We ran HISS on the (001) surface of MnCo4Ge6 (I-42m, tetragonal) (12.8 Å film) and found that its average DOS within approximately ±0.2 eV of the Fermi level is 0.199 states/eV per atom, its spin polarization ratio near the Fermi energy is 25.26 % and its maximum spin magnetic moment on a single atom is 4.586 Bohr magnetons.
When an atomically thin sheet of TaWSe4 (Pmma, orthorhombic) (1 layer) is calculated with HISS, the average DOS within approximately ±0.2 eV of the Fermi level is 0.344 states/eV per atom.